DFT results

* ZnCd2Te3 (zinc cadmium telluride) in Cmc2_1: GLLB-SC hole mass (harmonic mean over directions) 0.242 m_e
* CaTlI3 (calcium thallium iodide) in P2_1/m, nanosheet, N = 2 layers: r2SCAN+rVV10 hole mass (harmonic mean over directions) 1.351 m_e
* Al2TeSe4 in I4/m: r2SCAN+D3(BJ) hole mass (harmonic mean over directions) 0.922 m_e
* NbV3O10 (niobium vanadium oxide) in Pm: DFT-LDA hole mass (harmonic mean over directions) 2.801 m_e
* Zn2SiF8 in C2/m: DFT (PBEsol) (remark: doubtful) hole mass (harmonic mean over directions) 2.742 m_e
* Rb2CuAgZn2S4 in C2/m: HLE16 (remark: doubtful) hole mass (harmonic mean over directions) 1.409 m_e
* Al2Se5 (aluminum selenide) in C2/m, nanosheet, N = 2 layers: DFT-LDA hole mass (harmonic mean over directions) 0.774 m_e
* Sr2ZnSeO6 in Fm-3m: HSE06 hybrid DFT (remark: doubtful) hole mass (harmonic mean over directions) 1.126 m_e
* KBiSe2 (potassium bismuth selenide) in R3m: r2SCAN meta-GGA hole mass (harmonic mean over directions) 1.265 m_e
* CdHgZn6Se8 (cadmium mercury zinc selenide) in Cm: DFT (PBEsol) hole mass (harmonic mean over directions) 0.208 m_e
* RbScGaF7 (rubidium scandium gallium fluoride) in Amm2: HSE06 hybrid DFT (remark: doubtful) hole mass (harmonic mean over directions) 7.754 m_e
* La10N2O4Se7S in Cm: DFT (PBEsol) hole mass (harmonic mean over directions) 2.049 m_e, energy of mixing from La5NO2S4 and La5NO2Se4 in the C2/m structure -5.149 meV/atom